PET-OMat-S (machine-learned potential) gives SrIn2H2 [P-3m1] a minimum optical phonon frequency ω_min at the Γ point (imaginary modes negative) of 53.68 cm⁻¹. PET-MAD-S 1.6 (machine-learned potential) gives Zn4SSeTe2 [Pmm2] a minimum optical phonon frequency ω_min at the Γ point (imaginary modes negative) of -112.4 cm⁻¹. PBEsol gives KNa2TlBrCl3 [Pm] (+3% biaxial strain in the (001) plane, other dimensions held) a minimum optical phonon frequency ω_min at the Γ point (imaginary modes negative) of 43.90 cm⁻¹. PBEsol gives Pb3CdSTe3 [R3m] a minimum optical phonon frequency ω_min at the Γ point (imaginary modes negative) of 39.98 cm⁻¹. PBEsol gives RbNa₂SbO₄ [I-42m] ((001)-plane biaxial strain: +2%) a minimum optical phonon frequency ω_min at the Γ point (imaginary modes negative) of 96.92 cm⁻¹, a direction-averaged optical dielectric constant of 2.912, a mean long-wavelength refractive index of 1.706 and a birefringence (n_e − n_o) of 0.019. r²SCAN gives La₃In₂ [Immm] (-3.6% (010) biaxial strain, out-of-plane dimension fixed) a minimum optical phonon frequency ω_min at the Γ point (imaginary modes negative) of -40.20 cm⁻¹. r²SCAN gives B2PSb [R3m] (+1% uniaxial strain along [0001]) a minimum optical phonon frequency ω_min at the Γ point (imaginary modes negative) of 86.49 cm⁻¹, a directionally averaged lattice thermal conductivity κ_L at 300 K of 107.7 W m-1 K-1, a basal-plane (⊥ c) lattice thermal conductivity at T = 300 K of 139.9 W m-1 K-1 and an isotropic average of the lattice thermal conductivity tensor at 300 K in the absence of isotopic disorder of 128.4 W m-1 K-1. HSE06 predicts that MgY₃N [Pm-3m] ((001)-plane biaxial strain: +3%) has a minimum optical phonon frequency ω_min at the Γ point (imaginary modes negative) of 114.0 cm⁻¹. PBEsol gives CaPdAlSi₂ [I-4m2] a minimum optical phonon frequency ω_min at the Γ point (imaginary modes negative) of 97.38 cm⁻¹. PBEsol predicts that NaHgBiBr3Cl3 [P1] has a minimum optical phonon frequency ω_min at the Γ point (imaginary modes negative) of 28.94 cm⁻¹, a direction-averaged optical dielectric constant of 3.700 and a mean long-wavelength refractive index of 1.923. PBEsol gives Na2HgTe2 [I4/mmm] a minimum optical phonon frequency ω_min at the Γ point (imaginary modes negative) of -26.09 cm⁻¹, a direction-averaged optical dielectric constant of 5.327 and a mean long-wavelength refractive index of 2.308. PET-OMat-S (machine-learned potential) gives CsAcSeTe [R3m] (-0.8% uniaxial strain along [0001]) a minimum optical phonon frequency ω_min at the Γ point (imaginary modes negative) of 45.23 cm⁻¹. LDA gives CoBiS [Pmn2₁] a minimum optical phonon frequency ω_min at the Γ point (imaginary modes negative) of 89.54 cm⁻¹. r²SCAN predicts that SnSi₉ [I-4] has a minimum optical phonon frequency ω_min at the Γ point (imaginary modes negative) of 131.3 cm⁻¹, a directionally averaged lattice thermal conductivity κ_L at 300 K of 38.02 W m-1 K-1, a basal-plane (⊥ c) lattice thermal conductivity at T = 300 K of 38.18 W m-1 K-1, a κ_ph ∥ c at 300 K of 37.70 W m-1 K-1 and an isotropic average of the lattice thermal conductivity tensor at 300 K in the absence of isotopic disorder of 40.92 W m-1 K-1. PBEsol predicts that Mo₃WSe₁₂ [P-1] has a minimum optical phonon frequency ω_min at the Γ point (imaginary modes negative) of 30.51 cm⁻¹. SevenNet-0 (machine-learned potential) gives CaLaCu₂As₂ [P-3m1] a minimum optical phonon frequency ω_min at the Γ point (imaginary modes negative) of 59.01 cm⁻¹. PBEsol gives MoPt2-type VPt₂ (-2.25% (010) biaxial strain, out-of-plane dimension fixed) a minimum optical phonon frequency ω_min at the Γ point (imaginary modes negative) of 119.5 cm⁻¹. PBEsol predicts that PdIn₄Sb [C2/m] has a minimum optical phonon frequency ω_min at the Γ point (imaginary modes negative) of -38.69 cm⁻¹. PET-OMat-S (machine-learned potential) predicts that Ba₂PdLi [R3m] has a minimum optical phonon frequency ω_min at the Γ point (imaginary modes negative) of 44.20 cm⁻¹. HSE06 predicts that LuRhPtAu [Pmmm] has a minimum optical phonon frequency ω_min at the Γ point (imaginary modes negative) of 96.45 cm⁻¹. LDA gives hcp Fe a minimum optical phonon frequency ω_min at the Γ point (imaginary modes negative) of 255.5 cm⁻¹. PBEsol gives hexagonal WC a minimum optical phonon frequency ω_min at the Γ point (imaginary modes negative) of 591.7 cm⁻¹. r²SCAN predicts that BaMg₃S₄ [P6₃/mmc] (at the lattice parameters of BaMg₃Se₄) has a minimum optical phonon frequency ω_min at the Γ point (imaginary modes negative) of 28.81 cm⁻¹, a direction-averaged optical dielectric constant of 5.010, a mean long-wavelength refractive index of 2.238 and a birefringence (n_e − n_o) of 0.069. r²SCAN predicts that NbRhCo₄ [F-43m] has a minimum optical phonon frequency ω_min at the Γ point (imaginary modes negative) of 111.3 cm⁻¹.